Computed values

TiAlV2C4 (010) in C2/m, 4.4 Å film
functional: DFT-HSE06
remark: doubtful: the cells may differ in a second way, such as a distortion that only some of them made, so their differences needn't come from the stated change
near-Fermi-level density of states (DOS, window half-width ≈ 0.2 eV): 0.111 states/eV per atom

Ti2InN in R3m
functional: DFT-HSE06
near-Fermi-level density of states (DOS, window half-width ≈ 0.2 eV): 0.412 states/eV per atom
average band velocity magnitude at EF: 3.857 10⁵ m/s

In6Ga2Bi in C2/m, (010) surface, 9.4 Å film
functional: OFR2
remark: doubtful
near-Fermi-level density of states (DOS, window half-width ≈ 0.2 eV): 0.456 states/eV per atom

Ag7In3 (100) in C2/m, 21.9 Å film
functional: r2SCAN+D3(BJ)-ATM
near-Fermi-level density of states (DOS, window half-width ≈ 0.2 eV): 0.291 states/eV per atom

beta-uranium disilicide (11-20) in P6/mmm, 10.0 Å film
functional: mTASK
near-Fermi-level density of states (DOS, window half-width ≈ 0.2 eV): 1.064 states/eV per atom
spin polarization near the Fermi level: 49.98 %
maximum site-projected spin moment: 2.498 μB

Au3CuIn in Pmmn
functional: MS-B86bl
near-Fermi-level density of states (DOS, window half-width ≈ 0.2 eV): 0.369 states/eV per atom

ScPd6Ga2 (100) in C2/m, 7.6 Å film
functional: DFT-HSE06
near-Fermi-level density of states (DOS, window half-width ≈ 0.2 eV): 0.396 states/eV per atom

copper(I) telluride (Cu2Te) in Cmcm
functional: r2SCAN+rVV10
near-Fermi-level density of states (DOS, window half-width ≈ 0.2 eV): 0.408 states/eV per atom